First-principles data

one H2O molecule on free-standing monolayer h-BN with a triangular 16-atom hole (ten B and six N) whose 12 rim atoms are replaced by O (the two faces of the relaxed defect are inequivalent, one labelled upper) was studied in HSE06-D3(BJ) on r²SCAN+rVV10 geometries (remark: r2SCAN+rVV10 missed its lab check on the few such cases measured; partly strain, at r2SCAN+rVV10's lattice constant), where its activation energy E$_a$ for passing through the sheet, starting from the upper-side physisorption well equals 0.026 eV and its activation energy E$_a$ from the in-pore minimum to the highest point of the crossing path equals 0.030 eV.